Simulation summary

At the r²SCAN+D4 level, the (10-12) surface of Tm3N2 (P-3m1) shows a surface energy of 1.33 J/m2.

According to r2SCAN, the Sr-Cd compound Sr5Cd3 (I4/mcm) has a formation energy of -0.26 eV/atom.

According to r2SCAN, a (10-11) slab of Ni-Ga-Sn compound Ni3GaSn2 (P6/mmm) (spin-restricted) has a surface energy of 1.08 J/m2.

According to r2SCAN, D019 GaTi3 (P63/mmc) has a formation energy of -0.35 eV/atom.

At the r2SCAN level, the (100) surface of HgZn4Se4S (Imm2) shows an ionization potential of 5.96 eV.

According to r2SCAN, the Pr-Ni compound Pr3Ni (Pnma) (remark: 4f moments left out) has a magnetic moment of 0.05 μB/atom.

At the band alignment in G0W0 (on r²SCAN's bands) level, the (110) surface of Pb2SiS6 (Ibam) (remark: the crystal distorts in a learned potential) shows an ionisation energy by G0W0 of 6.25 eV, an electron affinity by G0W0 of 4.38 eV, a barrier for holes from rutile TiO2 by G0W0 of -1.92 eV, a limiting barrier from rutile TiO2 by G0W0 of -1.92 eV and a barrier for electrons from rutile TiO2 by G0W0 at the most stable face of 0.41 eV.

At the r2SCAN level, Sc32IrSb31 (Im-3m) shows a density of 5.96 g/cm³, an energy above competing phases of 460 meV/atom, a cohesive energy of 4.02 eV/atom and a states at Fermi level of 0.80 per eV per atom.

At the r²SCAN+rVV10 level, MgHf2N3 (Pnma) shows a magnetic moment of 0.00 μB/atom.

At the r²SCAN+rVV10 level, WRbOBr4 (C2/m) shows a formation energy of -1.35 eV/atom.

According to r²SCAN0, Ba16AsO15 (Im-3m) has a formation energy of -2.57 eV/atom.

At the r²SCAN+rVV10 level, the scandium zirconium nitride Sc4ZrN4 (I4/m) shows a density of 4.70 g/cm³, an energy above competing phases of 54 meV/atom, a cohesive energy of 6.63 eV/atom and a states at Fermi level of 0.27 per eV per atom.

According to r2SCAN, La4Ag3Ga (Amm2) has a volume of 28.5 Å³/atom.

According to r²SCAN+rVV10, the indium gallium arsenide InGa2As3 (Cc) has a formation energy of -0.40 eV/atom.

At the r2SCAN level, the Cr-Ni compound CrNi31 (I4/mmm) shows a computed band gap of 0.00 eV.

At the optB86b-vdW level, ScSCl (Pmmn) shows a computed band gap of 1.95 eV.